Simulation summary

One Cl2 molecule in densified form of amorphous SiO₂ (at one cell's lowest site, centred 2.75 Å from the nearest atom of the undisturbed glass, closest contact Cl to O 2.80 Å, at rest) was studied in r2SCAN+rVV10 (remark: the glass is a bond-switching model; for the intact gas, which may also react with the glass), where its q_Bader(molecule) equals 0.00 e, its bond length of the molecule equals 1.976 Å, its maximum displacement d_max of any glass atom equals 0.31 Å and its glass strain energy equals 0.20 eV. Within DFT-HSE06, a near-interface Ge dangling bond backed by three O, GeO₂ on Ge(001) (3.7 Å into the amorphous GeO2 from interface 2, total charge 0, reaction: Ge-H + H2O → Ge-OH + H2) (remark: one path at one site in one model; the products have a lower arrangement; not checked against measurements) is found to have a reverse reaction barrier of 1.65 eV and an energy of the final state relative to the initial state of 0.72 eV. Within ωB97M-V/SMD//B3LYP-D4, the intermediate in the aqueous cleavage of the Si-F bond of Si(OH)3-F by water (3 further explicit waters, in pure water, associative path; at this point: adduct) is found to have a Wiberg bond index of the Si–F bond to the leaving group of 0.48, an IAO charge on the central Si atom of 1.92 e and an IAO atomic charge on the departing F atom of -0.66 e. Within LAK on r2SCAN geometries, a Zn atom (neighbours O at 1.95, 1.97, 1.99 and 2.16 Å; H at 1.75 Å; nearest metal Ga at 2.85 Å; 1.75 Å from the defect) at interstitial H (charge 0; as H on metal; nearest metals Zn at 1.7 Å, Ga at 2.8 Å, Ga at 2.8 Å, Zn at 3.0 Å and Zn at 3.1 Å) in amorphous 1:3:2 indium-gallium-zinc oxide (remark: a learned potential made the glass; the structure isn't a minimum in HSE06; the isotropic part lacks core polarization; this form is never the stable one in HSE06) is found to have an isotropic value of the ⁶⁷Zn hyperfine A tensor of -53.0 MHz, a ⁶⁷Zn HFC tensor principal value of least magnitude of -36.5 MHz, an intermediate-magnitude ⁶⁷Zn A-tensor principal component of -49.1 MHz and a largest-magnitude ⁶⁷Zn A-tensor principal component of -73.6 MHz. Within ωB97M-V//r2SCAN+rVV10, N₂O on the fluorinated (111) surface of bixbyite In₂O₃ carrying 10.1 F atoms per nm² (coverage 0.56 per nm², intact) (remark: not checked against measurements; one of several forms of this termination) is found to have an energy of adsorption, negative when adsorption is favorable of -0.60 eV. The reaction Si2H6(g) → SiH3* + SiH3* (dissociative adsorption) at the two atoms of one dimer (bare Si and bare Si) on otherwise H-covered Si0.5Ge0.5(001)-2×1 (2.46 nm² cell) was studied in transition-state theory on r2SCAN+rVV10 (remark: this method missed its lab check on barriers; one random arrangement of the alloy), where its common logarithm of the barrier-crossing frequency per free site, in s⁻¹, from the gas at 1 Torr and 400 °C equals 1.0, its common logarithm of the barrier-crossing frequency per free site, in s⁻¹, from the gas at 1 Torr and 600 °C equals 1.2, its common logarithm of the barrier-crossing frequency per free site, in s⁻¹, from the gas at 1 Torr and 800 °C equals 1.4, its common logarithm of the barrier-crossing frequency per free site, in s⁻¹, from the gas at 1 Torr and 1000 °C equals 1.6, its log₁₀ of the first-order rate constant for reaction from the adsorbed state, in s⁻¹, at 400 °C equals 8.7 and its log₁₀ of the first-order rate constant for reaction from the adsorbed state, in s⁻¹, at 600 °C equals 9.5. Er-substituted m-phase ZrO₂ (P21/c) with an Er cation fraction of 6.25% and a compensating O-vacancy fraction of 1.56% (stress-free, one quasi-random Zr30Er2O63 cell) was studied in DFT-PBEsol (remark: not checked against measurements; 4f levels left out), where its calculated energy gap (counting any defect levels) equals 3.57 eV. A substitutional Ir impurity at the Si site in beta-silicon nitride (net spin 1 μB at charge -2 and 0 μB at charge -3, in a metastable form at charge -2) was studied in HISS (remark: the spin is unsure; such values missed their lab check), where its reorganization energy in charge state -2, from the optimized geometry of charge state -3 equals 1.61 eV and its reorganization energy in charge state -3, from the optimized geometry of charge state -2 equals 1.00 eV. Within DFT-HSE06, the complex formed by a substitutional As impurity at the Si site and a substitutional F impurity at the C site in 4H-silicon carbide (P6₃mc) (in its lowest form at each charge) (remark: it may have changed its form; not checked against measurements) is found to have a formation energy at -2% (001) biaxial strain relative to the unstrained crystal, q = 0 of -49 meV and a formation energy at +2% (001) biaxial strain relative to the unstrained crystal, q = 0 of -762 meV. Within LC-ωPBE-D3(BJ)/SMD//B3LYP-D4 with no outer waters, the reaction [In(H₂O)₆]³⁺ + CH₃S⁻ ⇌ [In(CH₃S)(H₂O)₅]²⁺ + H₂O in aqueous solution (ligand, in any protonation state: methanethiolate) (remark: the same calculation in ωB97M-V/SMD missed its lab check; the method's mean absolute error on like measurements is 8.8 log units) is found to have a log stability constant (log₁₀ K) at 25 °C of 26.2. Within PBE0-D3(BJ)//ωB97X-D3(BJ), the dissociation of an isolated SnCl₂(OH₂) molecule into SnCl(OH₂) and Cl⁻ upon capture of a free electron (remark: not checked against measurements) is found to have a thermodynamic threshold (T = 0 K) of 0.63 eV. Within ωB97M-V//ωB97X-D3(BJ), the gas-phase dissociation Ni(EtCp)F⁺ → Ni(EtCp)⁺ + F (remark: not checked against measurements; spin-contaminated; a ground state's spin is unsure) is found to have an energy of dissociation at 0 K of 3.64 eV. the gas-phase ion-pair formation e⁻ + IrMe(CO)3 → Ir(CO)3⁻ + CH3⁺ + e⁻ was studied in B2GP-PLYP-D3(BJ)//ωB97X-D3(BJ) (remark: not checked against measurements), where its thermodynamic threshold (T = 0 K) equals 9.82 eV. near-interface Si dangling bond (back bonds: 2 Si, 1 O) in Al₂O₃ on Si(001) (0.6 Å into the Si from interface 1, the upper (001) face of Si against Al2O3, total charge 0, reaction: Si-H + HF → Si-F + H2) was studied in r2SCAN+rVV10 + transition-state theory with a kT/h prefactor (remark: one path at one site in one model; not checked against measurements), where its log10(k_forward [s⁻¹]), ZPE included, at 125 °C equals -6.6, its log10(k_forward [s⁻¹]), ZPE included, at 400 °C equals 1.6, its log10 of the ZPE-corrected reverse rate constant in s⁻¹ at 125 °C equals -5.1 and its log10 of the ZPE-corrected reverse rate constant in s⁻¹ at 400 °C equals 2.5. substitutional defect Bi_Ga in an unsupported GaS sheet one monolayer thick was studied in r2SCAN+rVV10, where its thermodynamically stable charge state with the Fermi level at mid-gap equals 0.00 e. the gas-phase ligand exchange WH2Cp2 + Al(CH3)2Cl → WHCp2Cl + AlH(CH3)2 was studied in transition-state theory with Eckart tunneling on PW6B95-D3(BJ)//ωB97X-D3(BJ) (remark: not checked against measurements), where its log₁₀[k_∞(100 °C)/(cm³ molec⁻¹ s⁻¹)] equals -28.7, its log₁₀[k_∞(200 °C)/(cm³ molec⁻¹ s⁻¹)] equals -26.0, its log₁₀[k_∞(300 °C)/(cm³ molec⁻¹ s⁻¹)] equals -24.1 and its log₁₀[k_∞(400 °C)/(cm³ molec⁻¹ s⁻¹)] equals -22.8. Within detailed balance with unit sticking on rev-vdW-DF2, cyclo[C(CH2CH3)(SiCl3)CHCHCHCH] adsorbed on Ni/Si-terminated NiSi(010) (axes b < a < c) (remark: this method missed its lab check on binding energies) is found to have a log10 k_des(200 °C) in s⁻¹ of -2.3, a log10 k_des(300 °C) in s⁻¹ of 1.6 and a log10 k_des(400 °C) in s⁻¹ of 4.3. Within rev-vdW-DF2, CH2CNHCH2 adsorbed on Rh(111) is found to have a net Bader charge of the adsorbate of -0.22 e, a ΔΦ (after minus before adsorption) at one adsorbate per 1.01 nm² of -0.97 eV and a maximum harmonic vibrational wavenumber of the adsorbate of 3301 cm^-1. gaseous GeMe3(OSiMe3) (name: trimethyl(trimethylsiloxy)germane) was studied in ωB97M-V without VV10//ωB97X-D3(BJ) (remark: not checked against measurements), where its mean static electronic polarisability equals 19.6 Å³. Within DFT-r2SCAN, an In atom (with a share of the trapped electrons; neighbours O at 2.09, 2.18, 2.24 and 2.36 Å; nearest metal In at 2.98 Å; 1.72 Å from the defect) at an O vacancy (charge 0; the missing O was bonded to 3 In; nearest metals In at 1.7 Å, In at 1.9 Å, In at 2.6 Å, Ga at 3.4 Å and Ga at 3.5 Å) in non-crystalline In-Ga oxide of metal composition In:Ga = 1:1 (remark: such values missed their lab check, which had only other elements; a learned potential made the glass) is found to have a nuclear quadrupole interaction constant C_Q(¹¹⁵In) of 299 MHz and an asymmetry parameter η of the electric field gradient tensor of 0.41. An O atom (neighbours In at 2.00 Å (which has 5 O), In at 2.04 Å (5 O), In at 2.09 Å (6 O); 2.96 Å from the defect) at an O vacancy (charge +1; the missing O was bonded to 3 In and 1 Zn; nearest metals Zn at 1.8 Å, In at 2.2 Å, In at 2.3 Å, In at 2.5 Å and In at 3.6 Å) in amorphous 5:1:3 indium-gallium-zinc oxide was studied in LAK on r2SCAN geometries (remark: not checked against measurements; a learned potential made the glass; it may ionize in a larger cell; this form is never the stable one in HSE06), where its isotropic component of the ¹⁷O hyperfine tensor equals -37.0 MHz, its smallest-magnitude principal value of the ¹⁷O hyperfine tensor equals -28.6 MHz, its principal value of A(¹⁷O) with the second-largest magnitude equals -28.9 MHz and its ¹⁷O hyperfine coupling A_zz (largest-magnitude principal value) equals -53.5 MHz. The band of the bend of GeH bonded to three Si (2 modes per cell) at the reacting site before the step Cl* + H* → HCl(g) (at the two atoms of one dimer (Si-Cl and Ge-H)) on (2×1)-reconstructed Si(001) with all other surface sites left bare (2.4 nm² cell) was studied in DFT-PBEsol (remark: not checked against measurements), where its IR intensity per cell from the dynamic dipole normal to the surface equals 11 km/mol. Within PBE0-D3(BJ)//ωB97X-D3(BJ), gas-phase Ir(PF₃)⁺ production via e⁻ + Ir(PF₃)₂ → Ir(PF₃)⁺ + PF₃ + 2e⁻ (remark: not checked against measurements; includes a large, rough spin-orbit shift) is found to have a thermodynamic threshold (T = 0 K) of 9.87 eV. the gas-phase dissociative ionization e⁻ + Cu(OtBu) → Cu⁺ + OtBu + 2 e⁻ was studied in B2GP-PLYP-D3(BJ)//ωB97X-D3(BJ) (remark: not checked against measurements), where its thermodynamic threshold (T = 0 K) equals 10.54 eV. decomposition of adsorbed Ir(CO)₃ to adsorbed Ir(CO)₂ and adsorbed CO on the Ir(211) surface was studied in harmonic transition-state theory on optB88-vdW//rev-vdW-DF2 (remark: the same calculation in rev-vdW-DF2 missed its lab check on barriers), where its log10 of the forward rate coefficient in s⁻¹ at 200 °C equals 12.3, its log10 of the forward rate coefficient in s⁻¹ at 300 °C equals 12.4, its log10 of the forward rate coefficient in s⁻¹ at 400 °C equals 12.5 and its log10(k_rev/s⁻¹) at 300 °C, per site at unit coverages equals 5.8. interstitial F in amorphous In-Ga-Zn oxide (In:Ga:Zn = 2:1:3) (Fermi level at the conduction band minimum, against ½F2) was studied in DD-PBE0 (remark: a learned potential made the glass; not checked against measurements), where its standard deviation of the site-dependent formation energy for the charge state q = -1 equals 0.23 eV. Within r2SCAN+rVV10//rev-vdW-DF2, Ta(CH₃)₃Cl₂(g) + 3 Al(CH₃)₃(g) → Al₃Ta(s) + 5 C₂H₆(g) + 2 CH₃Cl(g) (remark: this method missed its lab check, putting depositions too far uphill) is found to have an electronic energy change of the reaction, ΔE of -2.89 eV, a ΔG at 200 °C with each gas at 1 bar of -2.97 eV, a ΔG at 300 °C with each gas at 1 bar of -3.06 eV and a ΔG at 400 °C with each gas at 1 bar of -3.14 eV. Bi-substituted m-phase HfO₂ (P21/c) with a Bi cation fraction of 6.25% and a compensating O-vacancy fraction of 1.56% (stress-free, one quasi-random Hf30Bi2O63 cell) was studied in r2SCAN+rVV10, where its mean Bader net atomic charge on bismuth equals 1.99 e, its mean Bader net atomic charge on hafnium equals 2.72 e and its mean Bader net atomic charge on oxygen equals -1.36 e. the Ni adatom on Al-terminated D513 Ni2Al3(10-11) (ideal cut, lowest-energy termination) was studied in DFT-PBEsol (remark: the same calculation in r2SCAN missed its lab check on pure metals' adatoms), where its energy barrier to migration parallel to [010] equals 1.15 eV and its Arrhenius activation energy for diffusion (formation + migration) in direction [010], stoichiometric material at 300 °C equals 1.90 eV. Within RPBE on r2SCAN+rVV10 geometries, single Co atom on suspended single-layer 1H-WSe₂ with one V_Se in the top face (remark: not checked against measurements) is found to have a through-sheet diffusion barrier from above, starting at the landing site of 2.68 eV and an activation energy for passing through the sheet from below, starting from the landing site of 0.89 eV. Within HSE06 on r2SCAN geometries, an O atom (bonded to 2 In and 1 Ga; 2.65 Å from the defect) at an O vacancy (charge +2; the missing O was bonded to 3 In; nearest metals In at 2.6 Å, In at 2.6 Å, In at 2.7 Å, In at 3.1 Å and In at 3.5 Å) in amorphous 3:1:1 indium-gallium-zinc oxide (remark: such values missed their lab check; a learned potential made the glass) is found to have a ¹⁷O quadrupolar coupling constant C_Q of 4.95 MHz. Within rev-vdW-DF2, a layer of atomic N on the Ru(0001) surface (10.5 N atoms/nm²) (remark: this method missed its lab check on pure metals; metastable, as a structure with two adatoms bonded lies lower) is found to have a mean adsorption energy per N atom (N taken from gaseous NH3 minus 3/2 H2, negative if exothermic) of 0.45 eV.